[HSE] Au5Cu3 (I4mm, no. 107), pressurized to 2 GPa: density of states within about 0.2 eV of the Fermi level = 0.233 states/eV per atom
[TPSS] MoTiCSi (R3m, no. 160), pressurized to 6 GPa: density of states within about 0.2 eV of the Fermi level = 0.773 states/eV per atom, mean Fermi velocity = 3.471 10⁵ m/s
[GGA-PBEsol] VRhCoIr (Pmmm), -0.8% biaxial strain in the (001) plane: density of states within about 0.2 eV of the Fermi level = 0.614 states/eV per atom, mean Fermi velocity = 4.151 10⁵ m/s, energy relative to the unstrained cell = 2.769 meV/atom, mean in-plane stress, positive in tension = -4.439 GPa
[r²SCAN] Au8Ag (I4/mmm), -1% uniaxial strain along [110]: density of states within about 0.2 eV of the Fermi level = 0.237 states/eV per atom
[HISS] VMoFe2As4 (Pm, no. 6): density of states within about 0.2 eV of the Fermi level = 0.205 states/eV per atom, spin polarisation near the Fermi level = 25.11 %, largest spin moment on one atom = 3.006 μB
[optB86b-vdW] Hf5NbC3 (P31m, no. 157): density of states within about 0.2 eV of the Fermi level = 0.807 states/eV per atom
[r²SCAN] Cd2WMoN4 (P-6m2, no. 187): density of states within about 0.2 eV of the Fermi level = 0.112 states/eV per atom
[DFT-LDA] nickeline (nickel monoarsenide) (P63/mmc, no. 194), (10-10) biaxial strain, ε = +3%: density of states within about 0.2 eV of the Fermi level = 0.561 states/eV per atom, mean Fermi velocity = 5.466 10⁵ m/s, energy relative to the unstrained cell = 13.88 meV/atom, mean in-plane stress, positive in tension = 5.640 GPa
[WC] Mn2CoMg (F-43m, no. 216) (remark: not the ground state): density of states within about 0.2 eV of the Fermi level = 0.738 states/eV per atom, mean Fermi velocity = 1.544 10⁵ m/s, spin polarisation near the Fermi level = 20.43 %, largest spin moment on one atom = 3.214 μB
[BLYP] YAgSn (P63mc, no. 186), (0001) biaxial strain, ε = +3.6%: density of states within about 0.2 eV of the Fermi level = 0.180 states/eV per atom
[r2SCAN-L] TiCu2Pt (P4/mmm, no. 123), same cell size and shape as TiRu2Pt: density of states within about 0.2 eV of the Fermi level = 1.014 states/eV per atom, mean Fermi velocity = 2.876 10⁵ m/s, spin polarisation near the Fermi level = 21.99 %, largest spin moment on one atom = 0.677 μB
[HSE] barium digermanide (P-3m1, no. 164): density of states within about 0.2 eV of the Fermi level = 0.076 states/eV per atom